Formula & Space group & Case & Theory & Result \\
\hline
Ga$_3$N$_8$V$_3$ & P$\bar{6}$ & (0001) biaxial strain, ε = +1% & PBEsol & ΔE vs. the undeformed cell 1.975 meV per atom; average in-plane stress (tensile positive) 2.671 GPa \\
Ag$_4$CaCd$_2$Sn & R$\bar{3}$m & - & LDA & enthalpy of formation -0.13 eV/atom \\
cubic perovskite lead hafnate & - & - & PBEsol & lattice constant a 4.125 angstrom; crystallographic density D$_x$ 10.26 g/cm3; average nearest-neighbor distance 2.233 angstrom; shortest O–neighbor distance in the first coordination shell 2.062 angstrom; longest O bond length in the first coordination shell 2.062 angstrom \\
CuGaOS & P3m1 & - & PBE+U & atomic volume 15.8 Å³ per atom \\